| compound | space group | theory | result |
|---|---|---|---|
| IrNaFr$_{2}$F$_{6}$ | Fm$\bar{3}$m | r²SCAN | n(Ir 5d) per atom summed over filled states 7.0; Ir 5d-band center vs. VBM (occupied states) -1.72 eV; n(F 2p) per atom summed over filled states 5.7; F 2p-band center vs. VBM (occupied states) -4.62 eV |
| BiPtCa | P6$_{3}$mc | r²SCAN | n(Pt 5d) per atom summed over filled states 9.3; Pt 5d-band center vs. E$_{F}$ (occupied states) -2.79 eV; n(Bi 6s) per atom summed over filled states 1.8; Bi 6s-band center vs. E$_{F}$ (occupied states) -11.28 eV; n(Bi 6p) per atom summed over filled states 3.9; Bi 6p-band center vs. E$_{F}$ (occupied states) -2.95 eV |
| AuCuYSi$_{2}$ | I$\bar{4}$m2 | r²SCAN | n(Si 3p) per atom summed over filled states 3.2; Si 3p-band center vs. E$_{F}$ (occupied states) -4.09 eV |
| GaRhTa | P$\bar{6}$m2 | r²SCAN | n(Ta 5d) per atom summed over filled states 3.9; Ta 5d-band center vs. E$_{F}$ (occupied states) -2.55 eV; n(Rh 4d) per atom summed over filled states 8.2; Rh 4d-band center vs. E$_{F}$ (occupied states) -3.04 eV; n(Ga 4s) per atom summed over filled states 1.1; Ga 4s-band center vs. E$_{F}$ (occupied states) -7.26 eV |
| stillwellite-(Ce) (CeSiBO$_{5}$) | - | r²SCAN+U | n(Ce 5d) per atom summed over filled states 1.0; Ce 5d-band center vs. VBM (occupied states) -5.19 eV; n(Ce 4f) per atom summed over filled states 1.2; Ce 4f-band center vs. VBM (occupied states) -0.24 eV; n(Si 3p) per atom summed over filled states 0.9; Si 3p-band center vs. VBM (occupied states) -6.48 eV |
| PtSbS | Pca2$_{1}$ | r²SCAN | n(Pt 5d) per atom summed over filled states 8.8; Pt 5d-band center vs. E$_{F}$ (occupied states) -3.92 eV; n(Sb 5s) per atom summed over filled states 1.7; Sb 5s-band center vs. E$_{F}$ (occupied states) -9.80 eV; n(Sb 5p) per atom summed over filled states 2.9; Sb 5p-band center vs. E$_{F}$ (occupied states) -4.41 eV |
| NpPbTl$_{2}$I$_{8}$ | P2/m | r²SCAN+U | n(Np 6d) per atom summed over filled states 2.3; n(Np 5f) per atom summed over filled states 3.9; Np 5f-band center vs. VBM (occupied states) -1.97 eV; n(I 5p) per atom summed over filled states 5.2; I 5p-band center vs. VBM (occupied states) -1.63 eV |
| YBa$_{2}$GeS$_{5}$ | Cmc2$_{1}$ | r²SCAN+rVV10 | n(S 3p) per atom summed over filled states 5.0; S 3p-band center vs. E$_{F}$ (occupied states) -3.42 eV |
| Fe2TaTe3 | P21/m | r²SCAN+rVV10 | n(Te 5p) per atom summed over filled states 4.3; Te 5p-band center vs. E$_{F}$ (occupied states) -3.46 eV |
| Mn$_{4}$TaHf | P$\bar{6}$m2 | r²SCAN | n(Hf 5d) per atom summed over filled states 3.2; Hf 5d-band center vs. E$_{F}$ (occupied states) -2.14 eV; n(Ta 5d) per atom summed over filled states 4.1; Ta 5d-band center vs. E$_{F}$ (occupied states) -2.00 eV; n(Mn 3d) per atom summed over filled states 5.7; Mn 3d-band center vs. E$_{F}$ (occupied states) -2.77 eV |
| RaTl$_{2}$S$_{2}$ | R$\bar{3}$m | r²SCAN+rVV10 | n(Tl 6s) per atom summed over filled states 1.7; Tl 6s-band center vs. VBM (occupied states) -4.72 eV; n(Tl 6p) per atom summed over filled states 1.2; n(S 3p) per atom summed over filled states 5.0; S 3p-band center vs. VBM (occupied states) -1.84 eV |
| SnRhCoZr | F$\bar{4}$3m | r²SCAN | n(Sn 5s) per atom summed over filled states 1.3; Sn 5s-band center vs. E$_{F}$ (occupied states) -8.86 eV; n(Sn 5p) per atom summed over filled states 3.0; Sn 5p-band center vs. E$_{F}$ (occupied states) -3.95 eV |
| YbSrH$_{2}$Cl$_{2}$ | P4mm | r²SCAN | n(Cl 3p) per atom summed over filled states 5.5; Cl 3p-band center vs. VBM (occupied states) -6.41 eV |
| CrBeNaSe$_{3}$ | Cmcm | r²SCAN | n(Cr 3d) per atom summed over filled states 4.7; Cr 3d-band center vs. VBM (occupied states) -2.06 eV; n(Se 4p) per atom summed over filled states 4.7; Se 4p-band center vs. VBM (occupied states) -2.57 eV |
| Sc$_{4}$NCl$_{6}$ | Pbam | r²SCAN | n(Sc 3d) per atom summed over filled states 1.6; Sc 3d-band center vs. E$_{F}$ (occupied states) -3.45 eV; n(N 2p) per atom summed over filled states 4.3; N 2p-band center vs. E$_{F}$ (occupied states) -4.58 eV; n(Cl 3p) per atom summed over filled states 5.4; Cl 3p-band center vs. E$_{F}$ (occupied states) -5.76 eV |
| RaFeN3 | Cmcm | r²SCAN | n(Fe 3d) per atom summed over filled states 6.3; Fe 3d-band center vs. VBM (occupied states) -3.34 eV; n(N 2p) per atom summed over filled states 3.8; N 2p-band center vs. VBM (occupied states) -4.87 eV |